{"compound": "niobium tungsten sulfide (NbWS4)", "space_group": "P-6m2", "system": "Mo on the W site (Mo_{W}), substitution level 1/4", "method": "GFN1-xTB (tight binding)", "density of electronic states g(E) within roughly 0.4 eV on either side of the Fermi level [states/eV per atom]": 0.487}
{"compound": "Zr2TiNb3 intermetallic", "space_group": "P-6m2", "method": "LAK", "density of electronic states g(E) within roughly 0.4 eV on either side of the Fermi level [states/eV per atom]": 1.188}
{"compound": "WRu", "space_group": "P-6m2", "system": "neutral Ru vacancy, 36-atom cell", "method": "PBE", "density of electronic states g(E) within roughly 0.4 eV on either side of the Fermi level [states/eV per atom]": 0.861}
{"compound": "Mo2GaC MAX phase", "space_group": "P63/mmc", "method": "PBEsol", "density of electronic states g(E) within roughly 0.4 eV on either side of the Fermi level [states/eV per atom]": 0.587}
{"compound": "iridium palladium germanide (IrPdGe)", "space_group": "P4/nmm", "system": "Bi on the Ge site (Bi_{Ge}), substitution level 1/8", "method": "optB88-vdW", "density of electronic states g(E) within roughly 0.4 eV on either side of the Fermi level [states/eV per atom]": 0.672}
{"compound": "TaNb2Co8Ni intermetallic", "space_group": "Pmm2", "method": "r2SCAN", "remark": "doubtful", "density of electronic states g(E) within roughly 0.4 eV on either side of the Fermi level [states/eV per atom]": 0.505, "spin polarization ratio near the Fermi energy [%]": -70.05}
{"compound": "Pt (platinum)", "space_group": "R-3m", "system": "neutral native Pt interstitial (Pt_{i}), 27-atom simulation cell, +2.4% equibiaxial strain parallel to (111)", "method": "PBE", "density of electronic states g(E) within roughly 0.4 eV on either side of the Fermi level [states/eV per atom]": 1.352}
{"compound": "Ga2GeSb2Te7", "space_group": "P3m1", "system": "Pb on the Ga site (Pb_{Ga}) (site 1 of 2), substitution level 1/8", "method": "WC", "density of electronic states g(E) within roughly 0.4 eV on either side of the Fermi level [states/eV per atom]": 0.424}
{"compound": "Au2InSnBi2 intermetallic", "space_group": "R3m", "system": "As on the Bi site (As_{Bi}) (site 1 of 2), 25% As substitution", "method": "PBEsol", "density of electronic states g(E) within roughly 0.4 eV on either side of the Fermi level [states/eV per atom]": 0.390}
{"compound": "niobium titanium sulfide (NbTiS4)", "space_group": "P-6m2", "method": "LAK", "density of electronic states g(E) within roughly 0.4 eV on either side of the Fermi level [states/eV per atom]": 0.439}
{"compound": "RuAl2 intermetallic", "space_group": "P4/mmm", "system": "Ga on the Al site (Ga_{Al}), substitution level 1/16", "method": "PBEsol", "density of electronic states g(E) within roughly 0.4 eV on either side of the Fermi level [states/eV per atom]": 0.371}
{"compound": "Ag9In2Sn intermetallic", "space_group": "P2/m", "system": "neutral In vacancy (V_{In}), 24 atoms/cell", "method": "r2SCAN", "density of electronic states g(E) within roughly 0.4 eV on either side of the Fermi level [states/eV per atom]": 0.292}